Computed values

Calculations on an O atom (bonded to 3 In at 2.02 to 2.20 Å) in amorphous oxide with a metal composition of In:Ga:Zn = 4:1:1 (pristine, quenched model 1) with LAK on r²SCAN geometries (remark: such values missed their lab check; a learned potential made the glass) yield a quadrupole coupling C_Q of ¹⁷O of 5.15 MHz.